{"formula": "Mn2NbSn", "sg": "Fm-3m", "case": "element: Sn", "xc": "r²SCAN", "average Sn 3d5/2 screening shift [eV]": 0.30}